DFT results

ωB97M-V/C-PCM//B3LYP-D4 gives the rupture of the Si–N linkage of Si(NH2)2(OH)–N(SiH3)2 (a molecular model of silicon nitride) by H3PO4 and H3O⁺ acting together in water (3 further explicit waters, etchant at 1 mol/L, its parts already together, associative path) (remark: this method missed its lab check; probably overstates the barrier, as another protonated group would leave first; ωB97M-V's Si-N barriers are far below those from measured etch rates) a Gibbs energy of activation at 25 °C taken as the largest increase from the reactants or any preceding minimum of 42.8 kJ mol⁻¹ and a log10 of the Eyring rate constant per bond (s⁻¹) at 25 °C and 1 M preassociated etchant of 5.3.
r2SCAN on r2SCAN+rVV10 geometries gives the reaction Si-H + H2 → Si-H + H2 of one molecule with one Si-H bond in hydrogenated amorphous silicon carbonitride (SiCN:H) with 21% H (modelled as Si46N32C26H28) (at one 1.49 Å bond picked as typical, with the attacked Si bonded to 1 H, 1 N and 2 C, and the leaving H to 1 Si) (remark: barely checked against measurements; the glass is a bond-switching model; other bonds change too; this glass's gap and easiest reactions may be those of defects; probably about 0.2 eV too low, to judge by coupled cluster on molecules) an E(TS) − E(free molecule) − E(empty glass) of 2.64 eV and an activation energy Ea from the lowest-energy pre-reaction state at the bond of 2.40 eV.
r2SCAN+rVV10 predicts that rock salt AlN with Li on 8.33% of the cation sites and Ta on 8.33% of the cation sites (stress-free, one quasi-random Al40Li4Ta4N48 cell) has an ECN(Al) of 5.8, a mean bond length of aluminum atoms of 2.025 Å, an ECN(Ta) of 5.7, a mean bond length of tantalum atoms of 2.050 Å, an ECN(Li) of 5.8 and a mean bond length of lithium atoms of 2.127 Å.
LAK on r2SCAN geometries predicts that an O atom (bonded to 3 In; 3.33 Å from the defect) at interstitial H (charge -1; as H on metal; nearest metals Zn at 1.6 Å, In at 1.9 Å, Ga at 2.8 Å, In at 2.9 Å and Ga at 3.0 Å) in amorphous In-Ga-Zn-O (In:Ga:Zn = 4:1:1) (remark: such values missed their lab check; a learned potential made the glass; usually not the lowest form at this charge; includes a lasting rearrangement of the glass) has an oxygen-17 quadrupolar coupling C_Q of 3.23 MHz.
r²SCAN gives a P monovacancy complexed with a substitutional Cd impurity at the Ga site (V_{P}–Cd_{Ga}) in cubic GaP (in its lowest form at each charge) (remark: not checked against measurements) a lowest principal value of the force dipole tensor at defect charge q = -1, Fermi level at the top of the valence band (positive when it dilates the crystal) of -12.8 eV, an intermediate principal value of the elastic dipole tensor (positive = expansive) for charge state -1, Fermi level at the VBM of -7.8 eV and a highest principal component of the elastic dipole tensor, P_max (charge state -1, Fermi level at the valence band maximum, positive for expansion of the host) of -0.1 eV.
rev-vdW-DF2 predicts that the band of the skeletal bend at CH bonded to two C and Hf (mixed with the bend of CH bonded to two C and Hf; skeletal bend at Hf bonded to five C, two N and two Si; the higher in wavenumber of 2 such; one mode per cell) at the reacting site after the step HfCp(NMe2)3 → Hf(C5H5)(NMe2)2* + NMe2* on clean p(2×2)-reconstructed Si(100) surface with asymmetric dimers (1.2 nm² cell) (remark: the product may have lower forms) has a vibrational frequency in the harmonic approximation of 833 cm⁻¹.
r²SCAN gives a Ga atom (bonded to 4 O; 3.64 Å from the defect) at interstitial H (charge +1; as a hydroxyl; nearest metals Ga at 2.4 Å, Zn at 2.5 Å, In at 2.6 Å, In at 2.8 Å and Zn at 3.4 Å) in amorphous In-Ga-Zn-O (In:Ga:Zn = 1:4:1) (remark: not checked against measurements; a learned potential made the glass; without the cell's charged background, about 0.2 eV higher per unit of positive charge; with the core hole its sign may differ) a Ga 1s BE shift (initial state only) vs. mean Ga BE of the defect-free film of 0.51 eV and a defect-induced initial-state shift in the Ga 1s binding energy of the same atom of 0.11 eV.
PBE0-D3(BJ)//ωB97X-D3(BJ) gives gaseous Ni(tmeda)(C2H5)Cl (tmeda: tetramethylethylenediamine) (remark: a ground state's spin is unsure) a singlet–triplet gap (ES − ET) of 8.0 kJ mol⁻¹.
HSE gives a Si atom (bonded to 3 C at 1.84 to 1.85 Å and 1 F at 1.84 Å; bonded to the added F; 0.9 Å into the 4H-SiC from the interface at the Si face (0001) of 4H-SiC) at an O vacancy with added F (charge +1; 0.9 Å into the amorphous SiO2 from the interface at the Si face (0001) of 4H-SiC) in a stack of SiO2/4H-SiC structure with polar interfaces (remark: one small model of the interface) an IAO partial charge on Si in the ground state of 1.25 e.
r2SCAN+rVV10 predicts that a single nitrogen adatom on a bare NiAl(110) surface has a d_min(adatom–Ni) at the saddle point of the lowest-energy hopping path of 1.76 Å, a transition-state height above the clean surface's topmost atom, for the lowest-barrier hop of 0.93 Å, a Bader partial charge at the lowest-barrier hop's transition state of -1.58 e and an unsigned Hirshfeld spin moment of the adatom in the transition state for the easiest hop of 0.00 μ_B.
HSE predicts that vacancy-mediated Zn diffusion on the Sc sublattice in cubic Sc2O3 (Ia-3, cubic) (path: the lowest for long-range travel, charge -4) (remark: the pair may not be bound; a rival form or path lies close; not checked against measurements) has a lowest principal component of the activation elastic dipole tensor, transition state minus the orientation average of the ground state (positive if the crystal expands) of -7.0 eV, an intermediate principal value of the saddle-point elastic dipole tensor relative to the orientation-averaged ground state (positive = expansive) of 2.8 eV and a maximum eigenvalue of the elastic dipole difference P_saddle − ⟨Pgs⟩, with ⟨ ⟩ the average over orientations (positive = expansive) of 9.3 eV.
PBEsol on r2SCAN geometries gives Cr interstitial migration in CoSi2 (Fm-3m, cubic) a local magnetic moment on Cr in the transition state of 1.57 μ_B.